First-principles data

crystal, space group, method, result, experimental value
CuGaGeS4, I-4, DFT (r2SCAN), shear modulus 34 GPa; Young's modulus 83 GPa, -
BaSiO3, Pnma, r2SCAN+rVV10, formation energy -3.27 eV/atom, "BaSiO3 (orthorhombic, P212121): formation enthalpy = -1608 kJ/mol, or -3.333 eV/atom"